Simulation summary

Task: estimate the r²SCAN result for monoclinic SrFeGe₂ (No. 11).
Answer: largest site-resolved magnetic moment 2.70 μ_B, volume magnetization μ0M 0.00 T, abs(P(EF)) 0.00 % and energy change from FM to the most stable non-FM ordering -43 meV per magnetic atom

Q: What does r²SCAN give for orthorhombic Fe₃Co₂B₂ (No. 65)?
A: The largest site-resolved magnetic moment is 3.10 μ_B, the volume magnetization μ0M is 1.92 T, the abs(P(EF)) is 48 % and the energy change from FM to the most stable non-FM ordering is 7 meV per magnetic atom.

Q: What does r²SCAN give for tetragonal LiFePt₂ (No. 123)?
A: The largest site-resolved magnetic moment is 3.45 μ_B, the volume magnetization μ0M is 0.88 T, the abs(P(EF)) is 48 % and the energy change from FM to the most stable non-FM ordering is 5 meV per magnetic atom.

Q: What does r²SCAN give for monoclinic BiRuO₄ (No. 14)?
A: The largest site-resolved magnetic moment is 1.26 μ_B, the volume magnetization μ0M is 0.00 T and the energy change from FM to the most stable non-FM ordering is -162 meV per magnetic atom.

Q: What does r²SCAN give for Mg3Ni4ScTi8O24 (R-3) (remark: the magnetic order is undecided)?
A: The largest site-resolved magnetic moment is 1.62 μ_B, the volume magnetization μ0M is 0.09 T and the energy change from FM to the most stable non-FM ordering is -5 meV per magnetic atom.

Task: estimate the r²SCAN+U+rVV10 result for Cu7O8 (C2/m).
Answer: largest site-resolved magnetic moment 0.62 μ_B, volume magnetization μ0M 0.01 T, abs(P(EF)) 49 % and energy change from FM to the most stable non-FM ordering -28 meV per magnetic atom

Q: What does r²SCAN give for orthorhombic Mn₂Sb (No. 63)?
A: The largest site-resolved magnetic moment is 4.02 μ_B, the volume magnetization μ0M is 0.01 T, the abs(P(EF)) is 3 % and the energy change from FM to the most stable non-FM ordering is -76 meV per magnetic atom.
In the lab, Mn2Sb (Cu2Sb type, P4/nmm) shows an ordered moment of 2.13 μB (for Mn, site M(I)). In the lab, Mn2Sb (tetragonal Fe2As type, P4/nmm) shows a saturation magnetisation of 0.29 T (298 K).

Q: What does r²SCAN give for SrFeO4 (I41/a)?
A: The largest site-resolved magnetic moment is 1.27 μ_B, the volume magnetization μ0M is 0.00 T and the energy change from FM to the most stable non-FM ordering is -10 meV per magnetic atom.

Q: What does r²SCAN give for Sc4Co4Ge7 (I4/mmm)?
A: The largest site-resolved magnetic moment is 0.77 μ_B, the volume magnetization μ0M is 0.00 T, the abs(P(EF)) is 0.00 % and the energy change from FM to the most stable non-FM ordering is -10 meV per magnetic atom.

Q: What does r²SCAN give for orthorhombic CuMoO₄ (No. 63)?
A: The largest site-resolved magnetic moment is 0.70 μ_B, the volume magnetization μ0M is 0.00 T and the energy change from FM to the most stable non-FM ordering is -4 meV per magnetic atom.

Q: What does r²SCAN give for Cu23O12 (P222) (remark: the magnetic order is undecided)?
A: The largest site-resolved magnetic moment is 0.31 μ_B, the volume magnetization μ0M is 0.02 T, the abs(P(EF)) is 52 % and the energy change from FM to the most stable non-FM ordering is 1 meV per magnetic atom.

Q: What does r²SCAN give for NaRuO3 (Pnma)?
A: The largest site-resolved magnetic moment is 1.29 μ_B, the volume magnetization μ0M is 0.00 T and the energy change from FM to the most stable non-FM ordering is -151 meV per magnetic atom.